Simulation summary

Crystal & System & Functional & Remark & Molecular E$_{ads}$, negative for exothermic adsorption [eV] \\
\hline
pristine (100) surface of TiN & tricarbonyl(trimethylenemethane)ruthenium adsorbed on a full inhibitor layer of butanoic acid (bound by nPrCOOH → C4H7O2* + ½ H2; 5.6 per nm²), less one molecule per cell,, 1.78 nm² surface unit cell & optB88-vdW//r²SCAN+rVV10 & not checked against measurements; its electronic state is in doubt & -0.54 \\
clean W(110) & MoCl5 adsorbed on a full inhibitor layer of (3-aminopropyl)triethoxysilane (bound by APTES → SiC7H18NO2* + C2H5O*; 1.3 per nm²), 1.48 nm² surface unit cell & optB88-vdW//r²SCAN+rVV10 & not checked against measurements; the adsorbed precursor is ionized, so this holds only at about one per cell; the reference layer relaxed to a lower form & -2.50 \\
bare Ru(0001) & RuO4 adsorbed on a full inhibitor layer of benzaldehyde (bound by benzaldehyde → C7H5O* + ½ H2; 2.5 per nm²), 1.57 nm² cell & optB88-vdW//r²SCAN+rVV10 & not checked against measurements & -1.60 \\
amorphous HfO2 with 6.7 OH per nm² & H2O adsorbed on a full inhibitor layer of butyl(dimethylamino)dimethylsilane (bound by SiMe2(nBu)(NMe2) + H* → SiC6H15* + C2H7N; 2.5 per nm²), 1.19 nm² cell & r²SCAN+rVV10 & this method missed its lab check on layers' densities and losses; one patch of a glass that a learned potential made & -1.08 \\
(101)-oriented α-cristobalite SiO$_{2}$ with single ≡Si–OH groups at a surface concentration of 4.9 nm⁻² & Mo(CO)6 adsorbed, 1.63 nm² surface unit cell & HSE06-D3(BJ)//r²SCAN+rVV10 & not checked against measurements & -0.61 \\
clean Cu(111) & bis(2,4-dimethylpentadienyl)ruthenium adsorbed on a full inhibitor layer of aniline (bound by aniline → C6H6N* + ½ H2; 5.4 per nm²), less one molecule per cell,, 1.48 nm² surface unit cell & r²SCAN+rVV10 & not checked against measurements & -0.58 \\